Computed values

We ran DFT (PBE) on the (001) surface of WMoC (P21/c) (6.1 Å film) and found that its workfunction is 4.28 eV.